Simulation summary

Task: estimate the LDA result for Ti4C2SSe (P-6m2).
Answer: mean density of states in a window of roughly ±0.2 eV centred on E_F 0.263 states/eV per atom

Task: estimate the LDA result for the molybdenum iron gallium nitride MoFe₂GaN (No. 123).
Answer: magnetization M 0.7 Bohr magnetons per atom